Calculated properties

rev-vdW-DF2 gives a bilayer of α-In2Se3-type Ga2Se3 (fourfold side down) on α-In2Se3-type Ga2Se3 (fourfold side up) in AcBbA CbBaC stacking (stacking notation starts at the bottom, capitals mark anions) (remark: not checked against measurements; sensitive to the choice of valence shells) an energy relative to AcBbA BaAcB stacking of -6.44 meV per unit cell and a vertical separation between the closest atomic planes of neighboring layers of 3.166 Å.
rev-vdW-DF2 gives a bilayer of α-In2Se3-type In2S3 (fourfold side down) on α-In2Se3-type In2S3 (fourfold side up) in AcBbA CbBaC stacking (sites lettered from the bottom, anions in capitals) (remark: not checked against measurements; a layer's own planes slip at some shifts, so it may keep its form only by symmetry; sensitive to the choice of valence shells) an energy relative to AcBbA BaAcB stacking of -2.63 meV per unit cell and a vertical separation between the closest atomic planes of neighboring layers of 2.931 Å.